r²SCAN gives Ag2Eu [#74] a per-atom electron population of the occupied Eu(5d) states of 1.6, an occupied Eu 5d band centre relative to EF of -2.40 eV, a per-atom electron population of the occupied Eu(4f) states of 6.9, an occupied Eu 4f band centre relative to EF of -0.41 eV, a per-atom electron population of the occupied Ag(4d) states of 9.8 and an occupied Ag 4d band centre relative to EF of -5.02 eV.
r2SCAN+rVV10 gives C3H7CdNO6 [Pna21] a per-atom electron population of the occupied C(2p) states of 2.0, a centroid of the occupied C 2p PDOS (E_VBM = 0) of -5.73 eV, a per-atom electron population of the occupied O(2p) states of 4.8 and a centroid of the occupied O 2p PDOS (E_VBM = 0) of -2.90 eV.
r²SCAN predicts that Al2Fe5W [#139] has a per-atom electron population of the occupied W(5d) states of 5.2, an occupied W 5d band centre relative to EF of -2.85 eV, a per-atom electron population of the occupied Fe(3d) states of 6.8, an occupied Fe 3d band centre relative to EF of -2.52 eV, a per-atom electron population of the occupied Al(3p) states of 2.6 and an occupied Al 3p band centre relative to EF of -3.84 eV.
r²SCAN predicts that CaMnFeGe2 [I-4m2] has a per-atom electron population of the occupied Ge(4p) states of 3.6 and an occupied Ge 4p band centre relative to EF of -2.96 eV.
r2SCAN+rVV10 gives YLa3Ba3Te8 [#166] a per-atom electron population of the occupied Te(5s) states of 1.7, an occupied Te 5s band centre relative to EF of -11.73 eV, a per-atom electron population of the occupied Te(5p) states of 4.8 and an occupied Te 5p band centre relative to EF of -3.42 eV.
r2SCAN+rVV10 gives Ta2TiSe4S2 [#156] a per-atom electron population of the occupied Ti(3d) states of 2.6, an occupied Ti 3d band centre relative to EF of -3.08 eV, a per-atom electron population of the occupied Ta(5d) states of 3.9, a per-atom electron population of the occupied Se(4p) states of 4.3, an occupied Se 4p band centre relative to EF of -3.12 eV and a per-atom electron population of the occupied S(3p) states of 4.5.
r²SCAN predicts that ZnFe2Zr2 [#71] has a per-atom electron population of the occupied Zr(4d) states of 3.3, an occupied Zr 4d band centre relative to EF of -1.91 eV, a per-atom electron population of the occupied Fe(3d) states of 6.9, an occupied Fe 3d band centre relative to EF of -2.16 eV, a per-atom electron population of the occupied Zn(3d) states of 9.9 and an occupied Zn 3d band centre relative to EF of -7.19 eV.
r2SCAN+rVV10 predicts that C12H9ClMnN8 [#2] has a per-atom electron population of the occupied H(1s) states of 0.6, a centroid of the occupied H 1s PDOS (E_VBM = 0) of -7.14 eV, a per-atom electron population of the occupied Cl(3p) states of 5.1 and a centroid of the occupied Cl 3p PDOS (E_VBM = 0) of -4.37 eV.
r2SCAN+rVV10 gives Rb3NpPu3Te8 [R-3m] a per-atom electron population of the occupied Pu(5f) states of 5.3, a centroid of the occupied Pu 5f PDOS (E_VBM = 0) of -0.58 eV, a per-atom electron population of the occupied Te(5s) states of 1.7, a centroid of the occupied Te 5s PDOS (E_VBM = 0) of -10.10 eV, a per-atom electron population of the occupied Te(5p) states of 4.5 and a centroid of the occupied Te 5p PDOS (E_VBM = 0) of -1.72 eV.
r2SCAN+rVV10 predicts that ZnYLa2Te5 [#36] has a per-atom electron population of the occupied La(5d) states of 2.0, a per-atom electron population of the occupied La(4f) states of 0.2, an occupied La 4f band centre relative to EF of -2.53 eV, a per-atom electron population of the occupied Y(4d) states of 2.0, a per-atom electron population of the occupied Zn(3d) states of 10 and an occupied Zn 3d band centre relative to EF of -8.72 eV.
r2SCAN+U gives SrFeTiP3O12 [#161] a per-atom electron population of the occupied Fe(3d) states of 5.6, a centroid of the occupied Fe 3d PDOS (E_VBM = 0) of -5.68 eV, a per-atom electron population of the occupied Ti(3d) states of 1.9, a centroid of the occupied Ti 3d PDOS (E_VBM = 0) of -4.17 eV, a per-atom electron population of the occupied P(3p) states of 1.0 and a centroid of the occupied P 3p PDOS (E_VBM = 0) of -5.20 eV.
r²SCAN gives LaVN3 [P1] a per-atom electron population of the occupied La(5d) states of 1.3, a centroid of the occupied La 5d PDOS (E_VBM = 0) of -3.32 eV, a per-atom electron population of the occupied La(4f) states of 0.2, a centroid of the occupied La 4f PDOS (E_VBM = 0) of -2.24 eV, a per-atom electron population of the occupied V(3d) states of 3.2 and a centroid of the occupied V 3d PDOS (E_VBM = 0) of -3.41 eV.
r²SCAN gives GaY2SbO7 [#74] a per-atom electron population of the occupied Sb(5s) states of 0.7, a centroid of the occupied Sb 5s PDOS (E_VBM = 0) of -8.28 eV, a per-atom electron population of the occupied Sb(5p) states of 1.1, a centroid of the occupied Sb 5p PDOS (E_VBM = 0) of -5.08 eV, a per-atom electron population of the occupied O(2p) states of 5.0 and a centroid of the occupied O 2p PDOS (E_VBM = 0) of -2.62 eV.
r²SCAN gives LiSn3Sb(PO4)6 [R3] a per-atom electron population of the occupied Sn(5s) states of 0.6, a centroid of the occupied Sn 5s PDOS (E_VBM = 0) of -8.11 eV, a per-atom electron population of the occupied Sn(5p) states of 0.9, a centroid of the occupied Sn 5p PDOS (E_VBM = 0) of -5.49 eV, a per-atom electron population of the occupied Sb(5s) states of 0.7 and a centroid of the occupied Sb 5s PDOS (E_VBM = 0) of -10.00 eV.
r²SCAN predicts that LiSi [I41/a] has a per-atom electron population of the occupied Si(3p) states of 3.2 and an occupied Si 3p band centre relative to EF of -3.62 eV.
r2SCAN+rVV10 predicts that C4H2KN5O6 [#14] has a per-atom electron population of the occupied K(3p) states of 6.0, a centroid of the occupied K 3p PDOS (E_VBM = 0) of -11.66 eV, a per-atom electron population of the occupied C(2p) states of 2.5, a centroid of the occupied C 2p PDOS (E_VBM = 0) of -5.20 eV, a per-atom electron population of the occupied O(2p) states of 4.4 and a centroid of the occupied O 2p PDOS (E_VBM = 0) of -3.55 eV.
r²SCAN predicts that Mg2Ag3SbO6 [#151] has a per-atom electron population of the occupied Ag(4d) states of 9.7, a centroid of the occupied Ag 4d PDOS (E_VBM = 0) of -2.99 eV, a per-atom electron population of the occupied Sb(5s) states of 0.7, a centroid of the occupied Sb 5s PDOS (E_VBM = 0) of -8.65 eV, a per-atom electron population of the occupied Sb(5p) states of 1.1 and a centroid of the occupied Sb 5p PDOS (E_VBM = 0) of -5.43 eV.
r2SCAN+U predicts that BaCr2Se4O12 [#2] has a per-atom electron population of the occupied Ba(5p) states of 5.9, a centroid of the occupied Ba 5p PDOS (E_VBM = 0) of -10.93 eV, a per-atom electron population of the occupied Cr(3d) states of 4.1, a centroid of the occupied Cr 3d PDOS (E_VBM = 0) of -2.05 eV, a per-atom electron population of the occupied Se(4p) states of 2.1 and a centroid of the occupied Se 4p PDOS (E_VBM = 0) of -5.31 eV.
r2SCAN+rVV10 predicts that C10H10BCl2F4Mo [#59] has a per-atom electron population of the occupied Mo(4d) states of 4.2, a centroid of the occupied Mo 4d PDOS (E_VBM = 0) of -2.66 eV, a per-atom electron population of the occupied B(2p) states of 0.8, a centroid of the occupied B 2p PDOS (E_VBM = 0) of -6.40 eV, a per-atom electron population of the occupied C(2p) states of 2.8 and a centroid of the occupied C 2p PDOS (E_VBM = 0) of -5.22 eV.
r2SCAN+U gives SnMnZnO4 [#74] a per-atom electron population of the occupied Sn(5p) states of 0.9, a centroid of the occupied Sn 5p PDOS (E_VBM = 0) of -5.93 eV, a per-atom electron population of the occupied O(2p) states of 5.2 and a centroid of the occupied O 2p PDOS (E_VBM = 0) of -4.49 eV.
r²SCAN predicts that PrFe4B4 [P42/n] has a per-atom electron population of the occupied Pr(5d) states of 2.2, an occupied Pr 5d band centre relative to EF of -3.53 eV, a per-atom electron population of the occupied Fe(3d) states of 6.7, an occupied Fe 3d band centre relative to EF of -2.78 eV, a per-atom electron population of the occupied B(2p) states of 2.6 and an occupied B 2p band centre relative to EF of -4.09 eV.
r²SCAN predicts that RhPt5Zn6 [P2/m] has a per-atom electron population of the occupied Rh(4d) states of 8.8, an occupied Rh 4d band centre relative to EF of -2.01 eV, a per-atom electron population of the occupied Pt(5d) states of 9.3, an occupied Pt 5d band centre relative to EF of -3.34 eV, a per-atom electron population of the occupied Zn(3d) states of 10 and an occupied Zn 3d band centre relative to EF of -7.28 eV.
r²SCAN gives Ga2InSr2 [#127] a per-atom electron population of the occupied In(5s) states of 1.2, an occupied In 5s band centre relative to EF of -5.20 eV, a per-atom electron population of the occupied In(5p) states of 2.5, an occupied In 5p band centre relative to EF of -1.77 eV, a per-atom electron population of the occupied Ga(4s) states of 1.4 and an occupied Ga 4s band centre relative to EF of -5.89 eV.
r²SCAN predicts that Zn5AuCa [#62] has a per-atom electron population of the occupied Au(5d) states of 9.8, an occupied Au 5d band centre relative to EF of -4.87 eV, a per-atom electron population of the occupied Zn(3d) states of 10 and an occupied Zn 3d band centre relative to EF of -7.71 eV.